Relaxed structures from a DFT study of the etch step (*N)2(*NH)Sn(NH2) + HCl(g) → (*N)2(*NH)SnCl + NH3(g) (HCl replacing NH2; Sn in place of the reacting Si atom) on β-Si3N4(0001) with 6.0 NH2 and 6.0 NH per nm²

They can include metastable forms, forms that only their symmetry keeps from distorting, and reference structures, such as a clean host or a free molecule. Many lattices were held, and may come from another functional. Learned potentials proposed many of the starting structures, and made any amorphous part.

A slab (1 Cl, 46 H, 69 N, 44 Si and 1 Sn atoms), relaxed in r2SCAN+rVV10 with the first 60 atoms held:
161
Lattice="13.1581 0 0 -6.5791 11.3953 0 0 0 25" pbc="T T F"
H 10.907 0.976 6
H 6.859 1.361 6
H 1.971 1.461 6
H 4.328 4.775 6
H 0.28 5.159 6
H 8.55 5.26 6
H -2.251 8.573 6
H 6.859 8.958 6
H 1.971 9.058 6
H 4.546 1.866 6.36
H -0.657 2.727 6.36
H 9.269 3.005 6.359
H -2.033 5.664 6.36
H 5.922 6.525 6.36
H 2.689 6.803 6.359
H 4.546 9.463 6.36
H -0.657 10.323 6.36
H -3.89 10.602 6.359
N 8.772 0 7.197
Si 10.487 0.212 7.197
Si 7.731 1.379 7.197
Si 1.52 2.207 7.197
N -0.203 2.392 7.197
N 4.609 2.426 7.197
N 8.752 2.779 7.197
N 2.193 3.798 7.197
Si 3.908 4.011 7.197
Si 1.152 5.177 7.197
Si 8.099 6.006 7.197
N -1.97 6.225 7.197
N 6.376 6.191 7.197
N 2.173 6.577 7.197
N -4.386 7.597 7.197
Si -2.672 7.809 7.197
Si 7.731 8.975 7.197
Si 1.52 9.804 7.197
N -0.203 9.989 7.197
N 4.609 10.023 7.197
N -4.406 10.375 7.197
N 4.386 0 8.649
N 10.985 1.02 8.649
N 1.97 1.372 8.649
N 6.783 1.406 8.649
Si 5.059 1.591 8.649
Si -1.152 2.42 8.649
Si 9.251 3.586 8.649
N -2.193 3.799 8.649
N 4.406 4.818 8.649
N 0.203 5.205 8.649
N 8.549 5.171 8.649
Si -1.52 5.389 8.649
Si 5.427 6.218 8.649
Si 2.672 7.384 8.649
N 4.386 7.597 8.649
N -2.173 8.617 8.649
N 1.97 8.969 8.649
N 6.782 9.003 8.649
Si 5.059 9.188 8.649
Si -1.152 10.017 8.649
Si -3.908 11.183 8.649
N 8.761 0.018 10.12
Si 10.483 0.211 10.104
Si 7.728 1.406 10.107
Si 1.5 2.202 10.092
N -0.225 2.398 10.113
N 4.608 2.414 10.095
N 8.75 2.805 10.1
Si 3.915 4.008 10.115
Si 1.156 5.192 10.127
Si 8.084 5.999 10.102
N -1.946 6.21 10.1
N 6.363 6.201 10.088
N 2.186 6.594 10.099
N 8.775 7.582 10.133
Si -2.662 7.788 10.098
Si 7.74 8.965 10.093
Si 1.514 9.82 10.092
N -0.21 9.979 10.086
N 4.618 10.024 10.089
N -4.359 10.327 10.061
N 2.193 3.795 10.169
N 1.984 1.27 11.433
Si 5.045 1.568 11.541
Si 5.423 6.235 11.548
Si 2.679 7.436 11.54
N 1.971 9.008 11.543
Si -1.14 9.979 11.544
Si -3.872 11.135 11.501
N 10.957 1.012 11.559
N 6.772 1.44 11.566
Si -1.181 2.404 11.582
Si 9.245 3.615 11.56
N -2.196 3.808 11.645
N 4.438 4.814 11.568
N 0.239 5.231 11.601
N 8.522 5.183 11.563
Si -1.484 5.385 11.57
N 4.399 7.625 11.633
N -2.167 8.593 11.553
N 6.807 9.05 11.556
Si 5.083 9.215 11.555
N -2.167 11.359 11.625
N 4.407 2.403 12.913
N 8.739 2.746 12.944
N -2.036 6.248 12.937
N 6.434 6.281 12.922
N 2.166 6.629 12.936
N -0.15 9.989 12.934
N 4.571 10.079 12.939
Si 10.467 0.251 13.047
Si 7.721 1.379 13.015
N -0.295 2.35 13.036
Si 8.122 6.037 13.017
Si -2.676 7.822 13.017
Si 7.73 8.992 13.022
Si 1.547 9.81 13.02
N -4.373 10.357 12.953
Si 3.971 4.082 13.076
Si 1.148 5.273 13.114
N 8.749 0.01 13.165
Sn 1.675 2.125 13.217
N -4.382 7.63 13.182
N 2.289 4.01 13.368
H 9.505 2.668 13.619
H -2.459 5.616 13.619
H 6.1 6.974 13.592
H 4.202 9.44 13.642
H -3.558 10.195 13.553
H -0.549 10.595 13.646
H 4.827 2 13.748
H 2.83 6.739 13.694
H -0.67 2.944 13.77
N 6.707 1.412 14.439
N 8.674 5.211 14.423
N -2.234 8.735 14.426
N 6.741 8.952 14.433
N 10.788 1.108 14.494
N 4.667 4.683 14.514
H 5.549 5.171 14.519
N 0.229 5.339 14.536
N 2.09 9.013 14.453
H 8.431 4.239 14.551
H -0.629 5.862 14.58
H -1.241 8.851 14.585
H 6.079 9.701 14.589
H 1.675 8.124 14.702
H 6.469 2.342 14.775
H 1.925 0.08 14.851
H 11.691 1.399 14.85
N 2.127 1.065 15.019
H 7.101 0.893 15.215
H 0.281 4.597 15.23
H 10.161 0.904 15.26
H 3.095 1.167 15.314
H 4.049 4.937 15.27
H 8.652 5.726 15.292
H -2.682 8.388 15.266
H 7.207 8.68 15.288
H 2.167 9.615 15.263
H 1.447 1.505 15.73
Cl 0.041 2.564 16.428

A slab (1 Cl, 46 H, 69 N, 44 Si and 1 Sn atoms), relaxed in r2SCAN+rVV10 with the first 60 atoms held:
161
Lattice="13.1581 0 0 -6.5791 11.3953 0 0 0 25" pbc="T T F"
H 10.907 0.976 6
H 6.859 1.361 6
H 1.971 1.461 6
H 4.328 4.775 6
H 0.28 5.159 6
H 8.55 5.26 6
H -2.251 8.573 6
H 6.859 8.958 6
H 1.971 9.058 6
H 4.546 1.866 6.36
H -0.657 2.727 6.36
H 9.269 3.005 6.359
H -2.033 5.664 6.36
H 5.922 6.525 6.36
H 2.689 6.803 6.359
H 4.546 9.463 6.36
H -0.657 10.323 6.36
H -3.89 10.602 6.359
N 8.772 0 7.197
Si 10.487 0.212 7.197
Si 7.731 1.379 7.197
Si 1.52 2.207 7.197
N -0.203 2.392 7.197
N 4.609 2.426 7.197
N 8.752 2.779 7.197
N 2.193 3.798 7.197
Si 3.908 4.011 7.197
Si 1.152 5.177 7.197
Si 8.099 6.006 7.197
N -1.97 6.225 7.197
N 6.376 6.191 7.197
N 2.173 6.577 7.197
N -4.386 7.597 7.197
Si -2.672 7.809 7.197
Si 7.731 8.975 7.197
Si 1.52 9.804 7.197
N -0.203 9.989 7.197
N 4.609 10.023 7.197
N -4.406 10.375 7.197
N 4.386 0 8.649
N 10.985 1.02 8.649
N 1.97 1.372 8.649
N 6.783 1.406 8.649
Si 5.059 1.591 8.649
Si -1.152 2.42 8.649
Si 9.251 3.586 8.649
N -2.193 3.799 8.649
N 4.406 4.818 8.649
N 0.203 5.205 8.649
N 8.549 5.171 8.649
Si -1.52 5.389 8.649
Si 5.427 6.218 8.649
Si 2.672 7.384 8.649
N 4.386 7.597 8.649
N -2.173 8.617 8.649
N 1.97 8.969 8.649
N 6.782 9.003 8.649
Si 5.059 9.188 8.649
Si -1.152 10.017 8.649
Si -3.908 11.183 8.649
N 8.765 0.017 10.122
Si 10.488 0.207 10.105
Si 7.726 1.404 10.115
Si 1.495 2.206 10.08
N -0.225 2.407 10.107
N 4.612 2.411 10.104
N 8.748 2.804 10.095
Si 3.922 4.001 10.116
Si 1.162 5.194 10.119
Si 8.084 6.005 10.098
N -1.942 6.222 10.09
N 6.361 6.197 10.089
N 2.188 6.595 10.103
N 8.773 7.585 10.125
Si -2.665 7.799 10.106
Si 7.739 8.966 10.095
Si 1.512 9.819 10.096
N -0.212 9.98 10.093
N 4.619 10.018 10.09
N -4.357 10.325 10.063
N 2.195 3.794 10.176
N 1.963 1.257 11.414
Si 9.243 3.629 11.542
Si -1.491 5.388 11.546
Si 2.679 7.441 11.547
Si -3.865 11.13 11.5
N 10.986 1.001 11.562
N 6.781 1.451 11.581
Si 5.057 1.566 11.558
Si -1.192 2.415 11.569
N -2.199 3.816 11.608
N 4.436 4.804 11.577
N 0.24 5.229 11.594
N 8.53 5.198 11.556
Si 5.427 6.228 11.552
N 4.4 7.617 11.635
N -2.176 8.592 11.568
N 1.962 9.004 11.55
N 6.813 9.055 11.562
Si 5.087 9.208 11.556
Si -1.145 9.975 11.557
N -2.167 11.363 11.621
N 4.37 2.386 12.93
N 8.759 2.762 12.921
N -2.028 6.23 12.916
N 6.445 6.269 12.918
N -0.156 9.995 12.943
N 4.562 10.065 12.934
Si 10.456 0.235 13.04
Si 7.735 1.404 13.05
N -0.322 2.447 13.041
Si 8.136 6.051 13.015
N 2.183 6.619 12.955
Si 7.739 9.003 13.033
Si 1.536 9.824 13.025
N -4.397 10.396 12.963
N 8.75 0.016 13.142
Si 3.973 4.077 13.081
Si 1.152 5.272 13.083
Si -2.658 7.803 13.056
Sn 1.656 2.128 13.168
N -4.374 7.646 13.169
N 2.283 4.009 13.41
H 9.471 2.796 13.644
H -0.553 3.283 13.581
H -2.425 5.6 13.613
H 6.088 6.92 13.615
H 4.163 9.433 13.628
H 2.923 6.624 13.655
H -3.663 10.432 13.673
H -0.637 10.393 13.747
H 4.624 1.902 13.795
N 8.681 5.234 14.43
N 6.757 8.974 14.444
N 10.881 0.99 14.521
N 6.932 1.609 14.54
N 4.614 4.845 14.469
H 5.594 5.074 14.54
N 0.117 5.205 14.463
N 2.103 9.037 14.454
H 11.651 1.639 14.55
H 8.36 4.301 14.645
H -0.612 5.899 14.559
N -2.095 8.389 14.556
H -1.09 8.492 14.625
H 6.007 9.638 14.575
H 6.491 2.506 14.699
H 1.751 8.116 14.669
H 1.033 0.219 14.864
H 6.375 0.893 14.998
N 1.602 1.052 15.034
H -2.511 9.179 15.039
H 10.144 1.186 15.182
H 0.615 5.071 15.334
H 8.796 5.804 15.256
H 7.189 8.677 15.308
H 2.1 9.633 15.272
H 2.564 0.724 15.357
H 4.2 4.579 15.352
Cl 4.327 0.06 15.67
H 1.163 1.611 15.761

A slab (1 Cl, 46 H, 69 N, 44 Si and 1 Sn atoms), relaxed in r2SCAN+rVV10 with the first 60 atoms held:
161
Lattice="13.1581 0 0 -6.5791 11.3953 0 0 0 25" pbc="T T F"
H 10.907 0.976 6
H 6.859 1.361 6
H 1.971 1.461 6
H 4.328 4.775 6
H 0.28 5.159 6
H 8.55 5.26 6
H -2.251 8.573 6
H 6.859 8.958 6
H 1.971 9.058 6
H 4.546 1.866 6.36
H -0.657 2.727 6.36
H 9.269 3.005 6.359
H -2.033 5.664 6.36
H 5.922 6.525 6.36
H 2.689 6.803 6.359
H 4.546 9.463 6.36
H -0.657 10.323 6.36
H -3.89 10.602 6.359
N 8.772 0 7.197
Si 10.487 0.212 7.197
Si 7.731 1.379 7.197
Si 1.52 2.207 7.197
N -0.203 2.392 7.197
N 4.609 2.426 7.197
N 8.752 2.779 7.197
N 2.193 3.798 7.197
Si 3.908 4.011 7.197
Si 1.152 5.177 7.197
Si 8.099 6.006 7.197
N -1.97 6.225 7.197
N 6.376 6.191 7.197
N 2.173 6.577 7.197
N -4.386 7.597 7.197
Si -2.672 7.809 7.197
Si 7.731 8.975 7.197
Si 1.52 9.804 7.197
N -0.203 9.989 7.197
N 4.609 10.023 7.197
N -4.406 10.375 7.197
N 4.386 0 8.649
N 10.985 1.02 8.649
N 1.97 1.372 8.649
N 6.783 1.406 8.649
Si 5.059 1.591 8.649
Si -1.152 2.42 8.649
Si 9.251 3.586 8.649
N -2.193 3.799 8.649
N 4.406 4.818 8.649
N 0.203 5.205 8.649
N 8.549 5.171 8.649
Si -1.52 5.389 8.649
Si 5.427 6.218 8.649
Si 2.672 7.384 8.649
N 4.386 7.597 8.649
N -2.173 8.617 8.649
N 1.97 8.969 8.649
N 6.782 9.003 8.649
Si 5.059 9.188 8.649
Si -1.152 10.017 8.649
Si -3.908 11.183 8.649
N 8.769 0.009 10.109
Si 10.488 0.204 10.102
Si 7.739 1.396 10.099
Si 1.494 2.204 10.1
N -0.232 2.402 10.118
N 4.62 2.419 10.094
N 8.752 2.803 10.099
Si 3.909 3.998 10.093
Si 1.155 5.193 10.119
Si 8.085 6 10.101
N -1.946 6.214 10.098
N 6.361 6.192 10.092
N 2.184 6.592 10.103
N 8.772 7.58 10.122
Si -2.668 7.793 10.098
Si 7.738 8.967 10.102
Si 1.512 9.813 10.101
N -0.213 9.979 10.086
N 4.623 10.018 10.096
N -4.367 10.336 10.064
N 2.191 3.797 10.162
N 1.984 1.298 11.453
Si 5.078 1.563 11.534
Si 5.417 6.238 11.542
N -2.185 8.601 11.548
Si -1.153 9.982 11.542
Si -3.873 11.156 11.496
N 10.968 1 11.562
N 6.792 1.429 11.551
Si -1.201 2.412 11.582
Si 9.226 3.614 11.567
N 10.943 3.817 11.642
N 4.426 4.809 11.554
N 0.233 5.212 11.596
N 8.504 5.184 11.57
Si -1.498 5.392 11.567
Si 2.672 7.436 11.55
N 4.394 7.617 11.619
N 1.959 8.998 11.556
N 6.814 9.034 11.569
Si 5.093 9.202 11.558
N -2.169 11.376 11.617
N 4.513 2.425 12.914
N 6.401 6.242 12.945
N -2.032 6.265 12.938
N 2.194 6.583 12.94
N -0.179 9.982 12.925
N 4.572 10.057 12.941
N -4.395 10.41 12.942
Si 10.456 0.218 13.032
Si 7.72 1.35 13.014
N 8.725 2.736 12.952
Si 3.9 4.01 12.967
Si 8.107 6.05 13.02
Si -2.693 7.841 13.023
Si 1.51 9.804 13.045
N -0.358 2.41 13.068
Si 1.163 5.238 13.078
Si 7.743 9.032 13.057
N 2.178 11.387 13.122
N -4.402 7.635 13.155
Sn 1.588 2.013 13.289
N 2.267 3.945 13.378
H 9.487 2.659 13.63
H -2.452 5.637 13.624
H -3.629 10.335 13.615
H -0.558 10.597 13.642
H 4.337 1.81 13.707
H -0.617 3.203 13.655
H 5.984 6.827 13.673
H 4.476 9.441 13.747
H 2.747 6.835 13.76
H 5.75 4.71 14.304
N 6.73 1.246 14.427
N 8.642 5.222 14.432
N -2.283 8.743 14.43
N 10.793 1.076 14.488
H 8.439 4.239 14.545
N 4.739 4.653 14.473
N 0.137 5.193 14.462
H -0.582 5.901 14.534
N 1.76 9.064 14.564
N 6.958 9.212 14.562
H 6.369 10.034 14.634
H 11.736 1.381 14.678
H 6.189 2.035 14.74
H 1.288 8.176 14.682
H -1.318 8.922 14.664
H 4.48 5.63 14.825
N 2.353 1.229 15.006
H 6.464 8.45 15.019
H 2.681 8.964 14.979
H 2.042 0.269 15.142
H 7.163 0.769 15.207
H 4.542 4.011 15.24
H -2.847 8.552 15.247
H 10.326 0.707 15.307
H 0.628 5.073 15.339
H 8.604 5.736 15.301
Cl 4.4 7.405 15.555
H 2.026 1.771 15.804

A slab (1 Cl, 46 H, 69 N, 44 Si and 1 Sn atoms), relaxed in r2SCAN+rVV10 with the first 60 atoms held:
161
Lattice="13.1581 0 0 -6.5791 11.3953 0 0 0 25" pbc="T T F"
H 10.907 0.976 6
H 6.859 1.361 6
H 1.971 1.461 6
H 4.328 4.775 6
H 0.28 5.159 6
H 8.55 5.26 6
H -2.251 8.573 6
H 6.859 8.958 6
H 1.971 9.058 6
H 4.546 1.866 6.36
H -0.657 2.727 6.36
H 9.269 3.005 6.359
H -2.033 5.664 6.36
H 5.922 6.525 6.36
H 2.689 6.803 6.359
H 4.546 9.463 6.36
H -0.657 10.323 6.36
H -3.89 10.602 6.359
N 8.772 0 7.197
Si 10.487 0.212 7.197
Si 7.731 1.379 7.197
Si 1.52 2.207 7.197
N -0.203 2.392 7.197
N 4.609 2.426 7.197
N 8.752 2.779 7.197
N 2.193 3.798 7.197
Si 3.908 4.011 7.197
Si 1.152 5.177 7.197
Si 8.099 6.006 7.197
N -1.97 6.225 7.197
N 6.376 6.191 7.197
N 2.173 6.577 7.197
N -4.386 7.597 7.197
Si -2.672 7.809 7.197
Si 7.731 8.975 7.197
Si 1.52 9.804 7.197
N -0.203 9.989 7.197
N 4.609 10.023 7.197
N -4.406 10.375 7.197
N 4.386 0 8.649
N 10.985 1.02 8.649
N 1.97 1.372 8.649
N 6.783 1.406 8.649
Si 5.059 1.591 8.649
Si -1.152 2.42 8.649
Si 9.251 3.586 8.649
N -2.193 3.799 8.649
N 4.406 4.818 8.649
N 0.203 5.205 8.649
N 8.549 5.171 8.649
Si -1.52 5.389 8.649
Si 5.427 6.218 8.649
Si 2.672 7.384 8.649
N 4.386 7.597 8.649
N -2.173 8.617 8.649
N 1.97 8.969 8.649
N 6.782 9.003 8.649
Si 5.059 9.188 8.649
Si -1.152 10.017 8.649
Si -3.908 11.183 8.649
N 8.767 0.004 10.117
Si 10.486 0.203 10.102
Si 7.732 1.391 10.101
Si 1.506 2.195 10.12
N -0.224 2.405 10.112
N 4.62 2.414 10.098
N 8.747 2.797 10.091
Si 3.917 3.999 10.112
Si 1.163 5.186 10.1
Si 8.084 6.005 10.098
N -1.952 6.216 10.096
N 6.363 6.198 10.089
N 2.182 6.593 10.099
N -4.38 7.587 10.132
Si -2.662 7.799 10.101
Si 7.744 8.974 10.094
Si 1.508 9.811 10.095
N -0.215 9.979 10.091
N 4.622 10.017 10.092
N -4.362 10.341 10.071
N 2.193 3.797 10.158
N 1.973 1.301 11.493
Si 9.226 3.608 11.549
Si -1.512 5.378 11.549
Si 5.421 6.221 11.549
Si 2.683 7.428 11.543
N 1.96 8.987 11.549
Si -3.884 11.163 11.517
N 10.963 1.008 11.555
N 6.79 1.419 11.554
Si 5.069 1.58 11.557
Si -1.194 2.412 11.562
N 10.94 3.81 11.616
N 4.424 4.811 11.562
N 0.221 5.232 11.574
N 8.524 5.184 11.556
N 4.397 7.615 11.638
N -2.149 8.584 11.563
N 6.81 9.029 11.554
Si 5.091 9.203 11.555
Si -1.142 9.993 11.559
N -2.171 11.376 11.644
N 4.549 2.453 12.934
N 8.738 2.739 12.936
N 6.427 6.252 12.925
N -0.145 9.998 12.947
N 4.591 10.074 12.935
N -4.39 10.346 12.941
Si 10.476 0.237 13.037
Si 7.719 1.368 13.014
N -0.319 2.467 13.008
Si 1.227 5.184 12.975
Si 8.109 6.026 13.012
N -2.026 6.218 12.966
N 2.194 6.582 12.951
Si -2.673 7.822 13.025
Si 7.735 8.978 13.021
Si 1.553 9.815 13.017
Si 3.961 4.058 13.059
N 8.766 0.009 13.155
N -4.374 7.608 13.175
N 2.271 3.919 13.326
Sn 1.582 2.003 13.379
H -2.603 5.597 13.55
H 9.498 2.682 13.616
H 2.99 6.491 13.586
H 6.073 6.91 13.62
H 4.213 9.442 13.642
H -3.609 10.263 13.595
H -0.484 10.693 13.615
H 4.31 1.843 13.718
H -0.841 2.766 13.823
H -0.729 5.837 14.138
N 6.731 1.284 14.427
N 8.689 5.191 14.408
N -2.223 8.717 14.425
N 6.744 8.908 14.432
N 2.147 9.016 14.425
N 10.81 1.086 14.493
H 8.404 4.231 14.543
N 4.47 4.94 14.451
N 0.168 5.397 14.452
H -1.256 8.981 14.549
H 6.105 2.049 14.637
H 5.453 5.114 14.604
H 1.917 8.049 14.583
H 6.105 9.676 14.59
N 2.565 1.153 14.943
H 11.718 1.311 14.881
H 2.276 0.182 15.018
H 0.005 4.501 15.005
H 0.629 6.031 15.1
H 10.158 0.894 15.242
H 7.21 0.973 15.262
H 4 4.649 15.3
H 8.666 5.715 15.273
H -2.661 8.439 15.292
H 7.244 8.675 15.28
H 2.152 9.558 15.278
H 2.171 1.627 15.76
Cl 0.042 2.892 16.147
